Calculated properties

At the r2SCAN level, the N-C pair (N_i–C_i) in 4H-CSi (4H polytype, charge -1, C1 symmetry, local vibrational mode: the 3rd highest of 7) shows a Δω_harm (¹⁴N → ¹⁵N at the defect N) of -8.3 cm^-1, a harmonic isotope shift ν(¹³C) − ν(¹²C) for substitution of the defect C atom of -2.9 cm^-1 and a Δν_harm (¹²C→¹³C, one C at 1.45 Å from defect N) of -23.6 cm^-1.
At the r2SCAN on r2SCAN+rVV10 geometries level, a Cl atom (in Cl3W; bonded to W, and to 2 Ru of the surface) of the adsorbed product of the step WCl4* → WCl3* + Cl* (earlier: WCl5 dissociates at its bond to Cl) on clean Ru(0001) surface (coverage 0.99 × 10¹⁴ cm⁻²) (remark: the product may have lower forms) shows a ground-state Bader charge of Cl of -0.50 e, a net Bader charge of the core-ionized chlorine atom, core-hole charge included of -0.05 e and an adsorbate's uptake of Bader electrons in response to core ionisation (overstates the charge transfer) of 0.72.
At the r2SCAN+rVV10 level, Mo on free-standing 1L h-BN with a V_B under +4% biaxial strain (tensile) (where the atom settles on the sheet) (remark: this method missed its lab check) shows a distance from the sheet's mid-plane of 1.00 Å.
According to HSE06 on r2SCAN geometries, a Zn atom (bonded to 5 O at 2.03 to 2.09 Å) in a-Ga-Zn-O (cation ratio Ga:Zn = 1:5) (defect-free, melt-quenched sample 2) (remark: such values missed their lab check; a learned potential made the glass; the sign means little, as η is near 1) has a ⁶⁷Zn quadrupolar coupling constant C_Q of 10.9 MHz.
At the r2SCAN level, missing O atom with N added, near the boundary of amorphous Al2O3 on amorphous InGaZnO4 (within non-crystalline InGaZnO4, 6.4 Å from interface no. 1) (remark: one site in one model; the defect moves or rebonds away from this site; a lower structure may be missing; not checked against measurements) shows an energy released on binding a free N atom, with the Fermi level at the conduction-band minimum of amorphous InGaZnO4 of 2.97 eV.
At the PBEsol level, the 4-formula-unit SrTiO3 perovskite supercell with 1 Ba substituted for Sr ((110)-oriented film under 0% biaxial strain, space group Pm, pseudocubic axes with a ≤ b) (remark: the same calculation in r2SCAN+rVV10 missed its lab check; for one orientation of the dopants; the cell is polar, so this may be a frozen ferroelectric's response; r2SCAN+rVV10 missed a lab check of how strain shifts anatase's soft mode; omits the quantum motion that keeps real SrTiO3 non-polar) shows a soft-mode frequency along the a axis of 90 cm^-1, a soft-mode frequency along the b axis of 90 cm^-1, a frequency of the soft mode polarized along c of 90 cm^-1, a ratio of the soft-mode dielectric strength to the ionic permittivity along a of 0.10, a soft-mode share of the b-axis lattice permittivity of 0.10 and a soft-mode fraction of the ionic dielectric constant along c of 0.56.
According to scalar-relativistic CCSD(T), an isolated pair of neutral Cl and Sb atoms (lowest electronic state found, head-on collision, by centre-of-mass energy) (remark: not checked against measurements) has a distance of closest approach r_0 at E = 1 eV of 1.840 Å, a distance of closest approach r_0 at E = 3 eV of 1.764 Å, a distance of closest approach r_0 at E = 10 eV of 1.606 Å, a distance of closest approach r_0 at E = 30 eV of 1.392 Å, a distance of closest approach r_0 at E = 100 eV of 1.098 Å and a distance of closest approach r_0 at E = 300 eV of 0.829 Å.
According to r2SCAN-D4//ωB97X-D3(BJ), the gas-phase dissociative electron attachment e⁻ + GeH2(NMe2) → GeH(NMe2)⁻ + H (remark: not checked against measurements) has a minimum energy thermochemically required for the reaction at 0 K of 1.42 eV.
According to RPBE//rev-vdW-DF2, HI on Mo(110) with 6.2 preadsorbed Br atoms per nm² (simulation cell of 1.12 nm² in the surface plane) (remark: the same calculation in rev-vdW-DF2 missed its lab check on clean surfaces) has an adsorption energy E_ads (negative = bound) of 0.19 eV.
According to ωB97M-V/SMD//B3LYP-D4 with 12 explicit outer waters, the formation of neutral [Ru(OH)3(H2O)3] and H⁺ from the [Ru(OH)2(H2O)4]⁺ cation in water (remark: this method missed its lab check; the method's mean absolute error on like measurements is 1.6 log units) has a −log K_a at 25 °C of 8.9 and a standard reaction free energy ΔG° at 25 °C of 50.6 kJ mol⁻¹.
According to r2SCAN, a Ga atom (bonded to 5 O and 1 H; to 5 O without the defect; 1.76 Å from the defect) at an O vacancy holding one H (charge +1; as H on metal; the missing O was bonded to 2 In and 2 Ga; nearest metals Ga at 1.8 Å, Ga at 2.2 Å, In at 2.3 Å, In at 2.7 Å and Ga at 3.5 Å) in a-In-Ga-O (cation ratio In:Ga = 1:2) (remark: such values missed their lab check; a learned potential made the glass; includes a lasting rearrangement of the glass; the sign means little, as η is near 1) has a ⁷¹Ga quadrupole coupling C_Q (eQV_zz/h) of 14.4 MHz and an electric-field-gradient (EFG) asymmetry η of 0.97.
According to r2SCAN+rVV10, a freestanding Ga2O3 membrane with (-201) faces and 6 cation layers, taken from the β polymorph (C2/m) (indexed on a 12.2 × 3.0 × 5.8 Å cell, 2×1 cell, with 1 × (3 O replaced by 2 N) on each face per 45 Å² cell) (remark: not checked against measurements) has a surface energy σ (mean of both faces, relative to the crystal and free NH3 and H2O at 0 K) of 2.70 J m-2, an energy relative to the bulk β (C2/m) phase and free NH3 and H2O at 0 K of 630.5 meV per cation, a net energy cost per swap of 3 O in the bare film for 2 N, supplied by NH3 with loss of H2O (negative if downhill) of 3.952 eV, an absolute value of the vacuum-level discontinuity across the film of 0.00 eV and an ionisation potential shift relative to the clean slab (measured from the bulk valence band maximum, averaged over the two faces) of -0.78 eV.
At the r2SCAN-D4/SMD//B3LYP-D4 level, the aqueous cleavage of the Si-O bond of Si(OH)3-OAl(OH)3⁻ (a cluster model of a silicate of Al) by acid hydrolysis with H3O⁺ (3 further explicit waters, etchant at 1 mol/L, associative path) (remark: this method missed its lab check; in ωB97M-V/SMD it lies below a neighboring minimum, so is no barrier from that side; includes the metal's uptake of water; the metal may hold too few waters; forms with a further bridge, which can be much lower, were left out) shows a G_rel of the Si–O bond-forming, H-transfer transition state TS1 (25 °C, zero at separated reactants) of 37.4 kJ mol⁻¹ and a ΔG(TS3, Si–O cleavage + H transfer) vs. separated reactants at 25 °C of 37.1 kJ mol⁻¹.
At the HISS level, V_O near the m-ZrO2(001)/a-SiO2 interface (0.6 Å deep in the a-SiO2 layer measured from interface 1, bonded to 1 Si and 1 Zr) (remark: one site in one model; the same calculation in HSE06 missed its lab check) shows a trap level E_t(+2/0) above E_V of monoclinic ZrO2 of 4.88 eV and a trap level E_t(0/-1) above E_V of monoclinic ZrO2 of 5.56 eV.
At the optB86b-vdW on r2SCAN geometries level, a Co-on-Ti substitution (CoTi) in AlNTi2 [P63/mmc] shows an atomic magnetic moment of cobalt of 0.77 μB.
According to DD-r2SCAN, the vacancy-F pair (VGe–FO) in alpha-quartz GeO2 [P3121] (global-minimum configuration found for each charge state) (remark: its two charges lie on unlike sites or axes; not checked against measurements) has a transition level ε(0/-1) measured from the VBM of 4.49 eV, a pressure coefficient of the (0/-1) charge transition level with respect to the valence band edge of -21 meV/GPa and a ∂(E_CBM − ε(0/-1))/∂P of 68 meV/GPa.
According to ωB97M-V//ωB97X-D3(BJ), the gas-phase protolysis Nb(CH3)3Cl2 + HCl → Nb(CH3)2Cl3 + CH4 (remark: this method missed its lab check on activation energies) has a ΔH‡ (298 K, singlet path, vs. separated reactants) of 39.5 kJ mol⁻¹.
At the DLPNO-CCSD(T)/CBS//B3LYP-D4 plus ωB97M-V/SMD solvation level, the aqueous cleavage of the Si-Si bond of Si(SiH3)(PH2)(OH)-SiH3 (a cluster model of silicon with phosphorus) by F⁻ (with 3 extra explicit water molecules and 1 M etchant, via an associative route other than the lowest route identified) (remark: this method missed its lab check) shows a free energy of activation ΔG_act (25 °C, max. rise from reactants or any prior minimum) of 72.5 kJ mol⁻¹.
According to transition-state theory on PBE0-D3(BJ), the gas-phase reaction Pt(MeCp)HMe2 → Pt(MeCp)Me + CH4 (remark: not checked against measurements; the saddle lies below the separated products; a ground state's spin is unsure) has a log10 of the high-pressure-limit unimolecular rate constant k∞ in s⁻¹ at 200 °C of 5.5, a log10 of the high-pressure-limit unimolecular rate constant k∞ in s⁻¹ at 300 °C of 6.9 and a log10 of the high-pressure-limit unimolecular rate constant k∞ in s⁻¹ at 400 °C of 7.9.
According to HSE06, F occupying the oxygen site in amorphous 4:1:1 In-Ga-Zn oxide (O site with bonds of 1.98 Å to Ga, 2.05 Å to Zn, and 2.11 and 2.21 Å to In before substitution) (remark: a learned potential made the glass; not checked against measurements; one site in one model; may include the glass's own relaxation) has a transition level ε(+1/-1) measured down from the CBM of -0.79 eV.
According to transition-state theory on HSE06-D3(BJ)//r2SCAN+rVV10, tetrakis(dimethylamido)hafnium adsorbed on a full inhibitor layer of HCOOH (bound by HCOOH + NH2* → CHO2* + NH3; 4.3 per nm²), less one molecule per cell, on a-Si3N4 slab terminated by NH2 (4.3 nm⁻²) and NH (4.3 nm⁻²) (10 Pa gas pressure, 1.16 nm² cell) (remark: not checked against measurements; one patch of a glass that a learned potential made; the slab has a lower form; with estimated vibrations) has a log10(θ) at adsorption-desorption equilibrium for the intact molecule, 250 °C, reactions ignored of -8.3.
At the r2SCAN level, HfO2:Zr (Pca2₁, Zr on 25% of cation sites) (zero stress, single Hf24Zr8O64 SQS, homogeneous polarization switching via the tetragonal phase) (remark: not checked against measurements) shows an activation barrier for ferroelectric switching of 72.5 meV per formula unit, a ΔE(reversed − initial), same dopant site occupancy of -0.1 meV per formula unit and a half the switched polarization along c of 52.1 μC/cm2.
According to RPBE on rescaled r2SCAN geometries, the complex of two titanium atoms replacing two iridium atoms in Ir [Fm-3m] (108-site supercell, pair separation 3.81 Å, lattice-site separation 3.85 Å, 4 common host neighbors) (remark: the same calculation in r2SCAN missed its lab check on indium's pairs in Cu and Ag; the interaction reaches far, so further shells and periodic images may matter) has a pair binding energy (positive when binding is favorable) of -0.065 eV.
At the transition-state theory on ωB97M-V//r2SCAN+rVV10 level, the reaction O-H* + O-WF5* → (O)2WF4* + HF (later ligand exchange; following O-H* + WF6 → O-WF5* + HF; the grafted W is bonded to one O of the surface) on amorphous SiO2 with 4.1 OH per nm² (1.45 nm² cell) (remark: r2SCAN+rVV10 missed its lab check on barriers; one patch of a glass that a learned potential made) shows a log k (base 10, s⁻¹), 100 °C of -1.8, a log k (base 10, s⁻¹), 200 °C of 0.8, a log k (base 10, s⁻¹), 300 °C of 2.5 and a log k (base 10, s⁻¹), 400 °C of 3.6.
According to rev-vdW-DF2, a 5-layer stack of WS2 in AbA CaC AbA CaC AcA stacking (stacking listed bottom to top, anions in uppercase) (remark: not checked against measurements) has a calculated band gap of 1.07 eV.
At the r2SCAN+rVV10 level, ethanol adsorbed on clean C54-TiSi2(001) (lateral cell area: 1.57 nm²) (remark: the slab has a lower form) shows a difference in cell dipole moment, after minus before adsorption (positive if its positive end points outward) of 0.52 e Å, a ΔWF upon adsorption of -0.60 eV, a shift in the adsorption energy due to zero-point vibrations of 0.03 eV and an entropy of adsorption in the harmonic approximation at 250 °C and 1 bar of -152 J/(mol K).
At the RPBE//rev-vdW-DF2 level, iodine transfer from adsorbed SiI3OC(CH3)(CHC(CH3)(O)) to the Ru/Si-terminated (110) surface of CsCl-structured RuSi (forming SiI2OC(CH3)(CHC(CH3)(O))* + I*) (remark: it probably has a faster way to split) shows a saddle-point energy with respect to the gaseous reactant of 1.09 eV.
According to HSE06 (relaxed in HSE06), oxygen vacancy in amorphous mixed Ga–Zn oxide, metal ratio Ga:Zn = 1:2 (sample #1, 156 atoms) (remark: a learned potential made the glass; not checked against measurements) has a percolation barrier for migration, referenced to the deepest site, charge +2 of 1.53 eV.
At the r2SCAN-D4//ωB97X-D3(BJ) level, the reaction AlCl2(OH)(g) + e⁻ → AlCl2⁺(g) + OH(g) + 2e⁻ (remark: not checked against measurements) shows a minimum energy thermochemically required for the reaction at 0 K of 13.18 eV.
At the ωB97X-D3(BJ) level, the gas-phase TS for protolytic formation of Rh(NH2NH)(CO)2 from RhCl(CO)2 and N2H4 with release of HCl (singlet pathway, elementary step 1 of 2) shows a H–Cl distance (bond formed in the reaction) of 2.11 Å and a Mayer bond order of the H–Cl bond formed in the reaction of 0.19.
According to ωB97X-D3(BJ), gaseous ZnCpCl (name: chloro(cyclopentadienyl)zinc) has a ZPVE of 2.314 eV.
According to r2SCAN+rVV10//rev-vdW-DF2, AlHCl(ads) → AlCl(ads) + H(ads) on RhAl(110) with mixed Al/Rh termination (remark: the same calculation in rev-vdW-DF2 missed its lab check; a bond is so stretched that an adsorbate may be little more than its pieces) has an energy barrier for the surface reaction from the adsorbed initial state of 0.02 eV.